Calculated properties

amorphous SiO2 slab with an areal density of 4.1 OH per nm², etch step (*O)3Si(OH) + HF(g) + MeOH(g) → (*O)3SiF + CH3OH(g) + H2O(g) (HF replacing OH, with MeOH as the proton's relay), at one SiO₄ unit with initial-state Si–O distances of 1.59, 1.61, 1.64 and 1.65 Å, lateral cell area 1.45 nm² / transition-state theory on r²SCAN+rVV10 (remark: this method missed its lab check on barriers; one patch of a glass that a learned potential made; one site of one small amorphous model; the products lie above the transition state; the surface is metastable, as it has a lower form) / log10 of the rate constant of crossing the barrier in s⁻¹ (from the adsorbed state, 25 °C) -3.1 / log10 of the rate constant of crossing the barrier in s⁻¹ (from the adsorbed state, 250 °C) 3.3 / log10 of the rate constant of crossing the barrier in s⁻¹ (from the adsorbed state, 600 °C) 6.7
InN, vacancy on the In sublattice, defect charge -3, conc. 1E20 cm-3, w/o free-carrier scattering, directional avg. / r²SCAN + T-matrix and Boltzmann transport (remark: this method missed its lab check on dopants that give free carriers; the defect's scattering is probably a little low; a lower structure may have been missed; this charge state may not be the stable one) / lattice thermal conductivity at 300 K (free paths limited by boundaries to 20 nm) 7.47 W/(m K) / lattice thermal conductivity at 300 K (free paths limited by boundaries to 100 nm) 12.9 W/(m K) / lattice thermal conductivity at 300 K (free paths limited by boundaries to 1000 nm) 20.2 W/(m K)
amorphous gallium-zinc oxide (1:2 Ga:Zn), Zn atom (neighbours O at 1.91, 1.93 and 2.03 Å; H at 1.60 Å; nearest metal Zn at 2.61 Å; 1.6 Å from the defect) at interstitial H (charge -1; as H on metal; nearest metals Zn at 1.6 Å, Zn at 1.6 Å, Zn at 2.6 Å, Zn at 2.8 Å and Zn at 3.5 Å) / r²SCAN ΔSCF (remark: not checked against measurements; a learned potential made the glass; usually not the lowest form at this charge; includes a lasting rearrangement of the glass; without the cell's charged background, about 0.2 eV higher per unit of positive charge) / core-level Zn 2p binding-energy shift (relative to its element's mean in the defect-free film) -0.02 eV
aqueous oxidation of the Si-Si bond of Si(SiH3)2(OH)-SiH3 (a cluster model of silicon) by H2O2 with H3O⁺, extra explicit H2O: 3, etchant: 1 M and preassociated, oxidation: single-step / ωB97M-V/SMD//B3LYP-D4 (remark: this method missed its lab check) / Gibbs energy of the reactant complex relative to the separated reactants (25 °C) 17.0 kJ/mol / Gibbs energy of the transition state relative to the separated reactants (2 Si-O bonds form, Si-Si breaks, O-O breaks and 3 H transfers, 25 °C) 118.5 kJ/mol / Gibbs energy of the product complex relative to the separated reactants (25 °C) -511.8 kJ/mol
gas-phase oxidative addition CoCp(CO) + Si2H6 → Co(SiH3)2Cp(CO) / PBE0-D3(BJ)//ωB97X-D3(BJ) (remark: the same calculation in ωB97M-V missed its lab check on transition metals' reaction enthalpies) / reaction enthalpy at 298 K -107.9 kJ/mol
ZnO (wurtzite), Mg content 41.7% of cation sites, zero stress, one Zn28Mg20O48 special quasirandom structure (SQS) / PBEsol (remark: not checked against measurements) / static permittivity perpendicular to c (at fixed strain) 7.64 / static permittivity along c (at fixed strain) 8.70
methyl-terminated OSG (SiCOH) with Me/Si ≈ 0.33 (Si30C10O55H30 cell), one H2O molecule, guest in the most stable position of one cell, its centre 2.47 Å from the nearest atom of the empty glass, nearest guest–host pair H–O at 1.90 Å / PBE0-D3(BJ) on r²SCAN+rVV10 geometries (remark: not checked against measurements; the glass is a bond-switching model) / solution energy (from the free gas, negative if bound) -0.41 eV
bare TiN(100), reaction Ru(EtCp)2 → C14H17Ru* + H* (by C-H scission, on the surface's metal atoms; Ru(EtCp)2 = bis(ethylcyclopentadienyl)ruthenium) at a full inhibitor layer of 1,3-dimethylimidazol-2-ylidene (bound by IMe → C5H7N2* + ½ H2; 3.4 per nm²), 1.78 nm² cell, gas at 10 Pa / transition-state theory on rev-vdW-DF2//r²SCAN+rVV10 (remark: not checked against measurements; other bonds change too; with estimated vibrations) / log10 of the reverse rate constant in s⁻¹ (250 °C) 5.1
the aqueous cleavage of the Si-O bond of SiF3-OSi(OH)3 (a cluster model of SiO2) by HCl, 3 further explicit waters, etchant at 1 mol/L, its parts already together, associative path / ωB97M-V/C-PCM//B3LYP-D4 (remark: this method missed its lab check; in ωB97M-V/SMD it lies below a neighboring minimum, so is no barrier from that side) / Gibbs energy of the second transition state relative to the separated reactants (H transfer, 25 °C) 59.3 kJ/mol
amorphous Al2O3 with 7.2 OH per nm², reaction O-H* + AsH3 → O-AsH2* + H2, 1.11 nm² cell, gas at 10 Pa / transition-state theory on HSE06-D3(BJ)//r²SCAN+rVV10 (remark: r2SCAN+rVV10 missed its lab check on sticking probabilities; a lower path may exist; one patch of a glass that a learned potential made; the slab has a lower form) / Arrhenius activation energy of the reaction from the adsorbed state (250 °C) 1.92 eV / log10 of the rate constant of the reaction from the adsorbed state in s⁻¹ (250 °C) -7.4 / log10 of the reaction probability per collision (250 °C) -18.9
aqueous-phase reaction C5H2F6O2 = C5HF6O2⁻ + H⁺, ligand, in any protonation state: hexafluoroacetylacetonate / PBE0-D3(BJ)/SMD//B3LYP-D4 with 12 explicit outer waters (remark: the method's mean absolute error on like measurements is 1.6 log units) / pKa at 25 °C -3.0
Si–N bond scission in aqueous Si(NH2)3-N(CH3)2, a molecular model of SiCN, by H2O with the aid of H3PO4, with 3 extra explicit water molecules and 1 M etchant, via an associative route / ωB97M-V/SMD//B3LYP-D4 (remark: this method missed its lab check; probably overstates the barrier, as another protonated group would leave first; ωB97M-V's Si-N barriers are far below those from measured etch rates) / gas-phase electronic part of the Gibbs energy barrier at 25 °C -89.5 kJ/mol / continuum solvation part of the Gibbs energy barrier at 25 °C 184.7 kJ/mol / zero-point part of the Gibbs energy barrier at 25 °C -13.5 kJ/mol / thermal enthalpy part of the Gibbs energy barrier at 25 °C 2.1 kJ/mol / entropic (-TΔS) part of the Gibbs energy barrier at 25 °C -4.4 kJ/mol
(100)-oriented Si slab with a 2×1 reconstruction and every dimer atom singly terminated by Cl, one impact of a neutral 35 eV Ar atom, incident along the normal, on a line that passes 1.91 Å from Si 1.2 Å below the top and 0.14 Å from Si 2.5 Å below the top, slab at 0 K, at the moment of the greatest force on the projectile / r²SCAN molecular dynamics (remark: one trajectory, not a mean) / force on the projectile 43.6 eV/Å / distance from the projectile to the nearest Si atom 1.49 Å / kinetic energy of the projectile 8.00 eV
*Al(CH3CH(CH2)CH3)2 + *ScI3 → *Al(CH3CH(CH2)CH3)2I + *ScI2 step over the Al–Sc-terminated Al3Sc (111) facet / harmonic transition-state theory on r²SCAN+rVV10//rev-vdW-DF2 (remark: the same calculation in rev-vdW-DF2 missed its lab check on barriers; close to its periodic image, so may depend on the cell's size) / log10 of the forward rate constant in s⁻¹ (200 °C, per site at unit coverages) -2.9 / log10 of the forward rate constant in s⁻¹ (300 °C, per site at unit coverages) -0.2 / log10 of the forward rate constant in s⁻¹ (400 °C, per site at unit coverages) 1.7
adsorbed CH3C layer on N-terminated ε-phase TaN(10-11), supercell area of 1.12 nm² / rev-vdW-DF2 (remark: the surface itself rearranges; at best metastable in rev-vdW-DF2; lies above a mixture of thinner and denser layers in rev-vdW-DF2) / work function (8.9 per nm²) 3.21 eV / mean Bader charge per adsorbate (8.9 per nm²) -0.41 e
gas-phase dissociative electron attachment e⁻ + CoCl2(NHMe2) → CoCl2⁻ + HNMe2 / r²SCAN-D4//ωB97X-D3(BJ) (remark: not checked against measurements) / thermochemical threshold energy at 0 K -1.19 eV
aqueous oxidation of the Si-H bond of Si(SiH3)3-H (a cluster model of silicon) by H2O2 with F⁻, 1 mol dm⁻³ preassociated etchant, 3 further water molecules treated explicitly, oxidation in more than one elementary step / ωB97M-V/SMD//B3LYP-D4 (remark: this method missed its lab check) / Gibbs energy barrier at 25 °C (largest rise from the reactants or any minimum reached first) 127.4 kJ/mol / log10 of the Eyring rate per bond in s⁻¹ (25 °C, 1 mol/L of preassociated etchant) -9.5
SiI3N(C(CH3)(NCH3))(CH3)* → SiI2N(C(CH3)(NCH3))(CH3)* + I* on the Co/Si-terminated CoSi(100) surface / harmonic transition-state theory on RPBE//rev-vdW-DF2 (remark: a lower, chelated state may have been missed; the saddle is mainly another motion than the bond's breaking; the reactant is unbound in this method, so this means little) / log10 of the forward rate constant in s⁻¹ (200 °C) 13.0 / log10 of the forward rate constant in s⁻¹ (300 °C) 13.1 / log10 of the forward rate constant in s⁻¹ (400 °C) 13.1
rutile SnO2 [P42/mnm], N on O's site next to interstitial H, charge 0, atom: N with 1 H at 1.03 Å, 3 Sn at 2.10 to 2.12 Å and 1 O at 2.69 Å, part of the defect / r2SCAN / Bader charge of N (ground state) -1.48 e
amorphous indium gallium zinc oxide with an atomic ratio of In:Ga:Zn = 1:3:2, Ga atom (bonded to 4 O; 2.66 Å from the defect) at an O vacancy holding one H (charge +1; as H on metal; the missing O was bonded to 1 In, 1 Ga and 1 Zn; nearest metals Zn at 1.8 Å, In at 2.2 Å, Ga at 2.7 Å, Zn at 3.3 Å and Zn at 3.7 Å) / r2SCAN (remark: not checked against measurements; a learned potential made the glass; without the cell's charged background, about 0.2 eV higher per unit of positive charge; with the core hole its sign may differ) / initial-state Ga 1s binding-energy shift (relative to its element's mean in the defect-free film) 0.80 eV / initial-state Ga 1s binding-energy shift (relative to the same atom without the defect) 0.40 eV
hexagonal BN, Pd_B center / DD-RSH-CAM / distance from the Pd atom to its nearest neighbour, N (charge -2) 2.05 Å / displacement of the Pd atom from the lattice site (charge -2) 1.16 Å / distance from the Pd atom to its nearest neighbour, N (charge -3) 2.09 Å / displacement of the Pd atom from the lattice site (charge -3) 1.42 Å
gaseous Ti(OtBu)2⁻, doublet, anion of: bis(tert-butoxo)titanium / ωB97M-V//ωB97X-D3(BJ) / electronic energy of the quartet relative to the doublet 0.71 eV
vacancy-compensated La-doped Pca2₁ Hf0.5Zr0.5O2, La on 6.25% of cation sites and vacancies on 1.56% of O sites, (111) film, in-plane biaxial strain +3%, a single quasi-random Hf15Zr15La2O63 configuration / r²SCAN+rVV10 / volume per cation site 35.27 Å³ / mean polar displacement of the anions from their fluorite sites 0.233 Å / mean in-plane stress (positive if tensile) 7.8 GPa
surface reaction CHOH_ads → COH_ads + H_ads on RhAl(110), Al/Rh termination / harmonic transition-state theory on optB88-vdW//rev-vdW-DF2 (remark: the same calculation in rev-vdW-DF2 missed its lab check on barriers) / log10 of the forward rate constant in s⁻¹ (200 °C) 5.9 / log10 of the forward rate constant in s⁻¹ (300 °C) 7.1 / log10 of the forward rate constant in s⁻¹ (400 °C) 8.0 / log10 of the backward rate constant in s⁻¹ (300 °C, per site at unit coverages) 4.9
intermediate of the gas-phase ligand exchange Nb(N(CH3)2)5 + AlH3 → NbH(N(CH3)2)4 + AlH2(N(CH3)2), singlet, with both the reactant and the product bonds / ωB97X-D3(BJ) / entropy at 298 K and 1 bar relative to the separated reactants -168.4 J/(mol K) / Nb-Al distance (additional bond between the two reactants) 2.92 Å / Nb-Al Mayer bond order (additional bond between the two reactants) 0.21 / total Hirshfeld charge on the first reactant's atoms 0.20 e
amorphous In-Ga-Zn oxide (In:Ga:Zn = 3:1:1), O atom (bonded to 3 In and 1 Zn; 3.45 Å from the defect) at an O vacancy holding two H (charge +2; as one H on metal and a hydroxyl; the missing O was bonded to 2 In and 2 Zn; nearest metals In at 2.0 Å, Zn at 2.2 Å, In at 2.4 Å, Zn at 2.7 Å and Zn at 3.1 Å) / r2SCAN (remark: such values missed their lab check; a learned potential made the glass) / quadrupole coupling C_Q of ¹⁷O 1.74 MHz / field-gradient asymmetry η 0.74
NiSi [Pnma, orthorhombic], V_Si migration, self-diffusion, cell setting with b < a < c / optB86b-vdW on r²SCAN geometries (remark: not checked against measurements; activation energies built on it missed their lab check) / migration barrier (along [010]) 1.39 eV / upper bound on the migration barrier (in all three dimensions) 1.50 eV
6-cation-layer unsupported (112) slab of anatase TiO2 (space group I41/amd), with 3 adsorbed H2O per face in a 29 Å² surface unit cell / r²SCAN on r²SCAN+rVV10 geometries (remark: not checked against measurements; these methods wrongly put other TiO2 phases below rutile) / energy relative to the bulk rutile (P42/mnm) phase and free H2O at 0 K -233.6 meV per cation / energy of the crystal that it was cut from relative to the bulk rutile (P42/mnm) phase -42.5 meV per cation
Nb(110) with its terrace covered by 0.8 F per nm², etch step *NbO + *F → NbOF(g) (the Nb is an adatom, and takes F from the terrace), 1.23 nm² supercell / r²SCAN+rVV10 (remark: not checked against measurements) / reaction energy (to the adsorbed products, before desorption) 0.28 eV / reaction energy (to the adsorbed product in its lowest form found) -0.15 eV
non-crystalline In2O3, O atom (bonded to 4 In; 3.53 Å from the defect) at interstitial H (charge -1; as a hydroxyl; nearest metals In at 2.7 Å, In at 2.8 Å, In at 2.9 Å, In at 3.0 Å and In at 3.1 Å) / LAK on r²SCAN geometries (remark: such values missed their lab check; a learned potential made the glass; it may ionize in a larger cell; metals trap two of the electrons, and in HSE06 such forms are almost never as stable as charge +1) / quadrupole coupling C_Q of ¹⁷O 2.18 MHz
InF3 (01-12), reaction In* + 3 F* + 2 SiI4(g) → In vacancy + InFI2(g) + 2 SiFI3(g) at a top In atom (originally bonded to 6 F), 1.17 nm² supercell / HSE06-D3(BJ)//r²SCAN+rVV10 (remark: r2SCAN+rVV10 missed its lab check on which materials etch) / overall reaction energy per atom removed 1.88 eV
the gas-phase dissociative electron attachment e⁻ + In(SiH3)3 → In(SiH3)2⁻ + SiH3 / r²SCAN-D4//ωB97X-D3(BJ) (remark: not checked against measurements) / thermochemical threshold energy at 0 K 0.46 eV